First-principles data

crystal; space group; method; result
C11H17Br2N3Zn; P-1, #2; r2SCAN+rVV10; "nearest neighbours (H–C) 1.08 Å; nearest neighbours (N–C) 1.28 Å; nearest neighbours (N–Zn) 2.13 Å; nearest neighbours (Zn–Br) 2.43 Å"
Ag4HgCl8; P-1, #2; r2SCAN+rVV10; "nearest neighbours (Hg–Cl) 2.41 Å; nearest neighbours (Ag–Cl) 2.46 Å"
BaAlBi2; Cmcm, #63; r2SCAN+rVV10; "nearest neighbours (Al–Bi) 2.78 Å; nearest neighbours (Ba–Bi) 3.64 Å"
Sr2Pd6AlSi; C2/m, #12; DFT-r2SCAN; "nearest neighbours (Pd–Si) 2.37 Å; nearest neighbours (Pd–Al) 2.50 Å; nearest neighbours (Sr–Pd) 3.14 Å"